{"compound": "BeSe", "space_group": "F-43m", "system": "under uniaxial tension along [111], all other stress components relaxed", "method": "RPBE", "remark": "not checked against measurements", "engineering strain at the peak of the tensile stress–strain curve [%]": 12.5}
{"compound": "CdSe", "space_group": "F-43m", "system": "under uniaxial tension along [110], all other stress components relaxed", "method": "r2SCAN meta-GGA", "remark": "not checked against measurements", "engineering strain at the peak of the tensile stress–strain curve [%]": 20}
{"compound": "ZrO2", "space_group": "Pca21", "system": "polar o-phase (b < c < a setting), uniaxial tensile stress along [010], lateral stresses relaxed", "method": "RPBE", "remark": "not checked against measurements; the crystal gives way abruptly", "engineering strain at the peak of the tensile stress–strain curve [%]": 10.6}
{"compound": "VAl3", "space_group": "I4/mmm", "system": "D0₂₂-type, tensile strain along [001] with all other stress components relaxed", "method": "DFT (PBEsol)", "remark": "not checked against measurements; in r2SCAN an instability sets in before the peak", "engineering strain at the peak of the tensile stress–strain curve [%]": 25}